Calculated properties

At the r²SCAN level, In3Pt2Ca2Ge in #8 shows a dNN(Pt–Ge) of 2.62 Å, a dNN(Pt–In) of 2.74 Å and a dNN(Ca–Pt) of 2.95 Å.

According to r²SCAN, YBaON in #29 has a number of 5p electrons per barium atom in filled states of 5.8, an occupied Ba 5p band centre relative to the VBM of -11.92 eV, a number of 4d electrons per yttrium atom in filled states of 1.6, an occupied Y 4d band centre relative to the VBM of -1.39 eV, a number of 2p electrons per oxygen atom in filled states of 5.2 and an occupied O 2p band centre relative to the VBM of -2.27 eV.